We ran r²SCAN+SOC on Cs$_3$Sb$_2$Br$_6$Cl$_3$ (P$\bar{3}$m1) and found that its valence spin splitting is 0.00 meV, its valence spin splitting coefficient α is 0.00 eV Å, its conduction spin splitting is 0.00 meV and its conduction spin splitting coefficient α is 0.00 eV Å.

We ran r²SCAN+SOC on CaScF$_5$ (Immm) and found that its r2SCAN gap with the coupling is 7.23 eV.

We ran r²SCAN on Ta$_2$Al$_5$Ge$_5$ (Cmcm) and found that its states at the Fermi level per eV per atom of its element (Ta 5d) is 0.26, its states at the Fermi level per eV per atom of its element (Al 3p) is 0.10, its states at the Fermi level per eV per atom of its element (Ge 4s) is 0.029 and its states at the Fermi level per eV per atom of its element (Ge 4p) is 0.16.

When alpha-LiAlSiO$_4$ (R3) is calculated with HSE06, the theoretical least direct gap is 7.14 eV and the theoretical band gap with spin-orbit coupling is 7.03 eV.

We ran r²SCAN on CePdGe (Pnma) and found that its electrons per atom (filled shells, Ce 5d) is 2.1, its band centre from the Fermi level (filled shells, Ce 5d) is -2.57 eV, its electrons per atom (filled shells, Ce 4f) is 1.2, its band centre from the Fermi level (filled shells, Ce 4f) is -0.31 eV, its electrons per atom (filled shells, Pd 4d) is 9.2 and its band centre from the Fermi level (filled shells, Pd 4d) is -3.32 eV.

When SrAuZn$_2$In (Imm2) is calculated with r²SCAN, the absorption of a small sphere in water (400 to 700 nm) is 25 μm²/μm³ and the absorption of a small sphere in water (700 to 1350 nm) is 4.5 μm²/μm³.

When K$_3$MgPu$_2$O$_9$ (P$\bar{3}$m1) is calculated with r²SCAN, the energy above hull is 53 meV/atom, the cohesive energy is 4.89 eV/atom, the density is 6.05 g/cm³ and the formation energy with spin-orbit coupling is -2.541 eV/atom.

We ran r²SCAN on CaCu$_2$In$_4$ (Pnma) and found that its mean Bader basin volume (Ca) is 14.2 Å³, its mean Bader basin volume (Cu) is 18.0 Å³ and its mean Bader basin volume (In) is 24.2 Å³.